Computed values

According to ωB97M-V//r²SCAN+rVV10, the reaction O-H* + SiH3(nBu) → O-SiH2(nBu)* + H2 (SiH3(nBu) = butylsilane) on a-Al2O3 slab with 7.2 surface OH per nm² (cell footprint 1.11 nm²) (remark: r2SCAN+rVV10 missed its lab check on barriers; a higher saddle may lie on the way; one patch of a glass that a learned potential made; the slab has a lower form) has an apparent barrier (transition state vs. separated reactants) of 0.22 eV.
According to HSE06-D3(BJ)//r²SCAN+rVV10, the reaction [C2H3O2]* + Hf(MeCp)2Me(OMe) → Me* + [C2H3O2]Hf(MeCp)2(OMe) (Hf(MeCp)2Me(OMe) = methoxo(methyl)bis(methylcyclopentadienyl)hafnium) at a full inhibitor layer of acetic acid (bound by AcOH + OH* → C2H3O2* + H2O; 3.4 per nm²), less one molecule per cell, on a-SiO2 slab with 4.1 surface OH per nm² (cell footprint 1.45 nm²) (remark: not checked against measurements; an unconfirmed saddle; one patch of a glass that a learned potential made; the slab has a lower form) has an apparent barrier (transition state vs. separated reactants) of 1.11 eV and an E_a from the adsorbed state of 2.23 eV.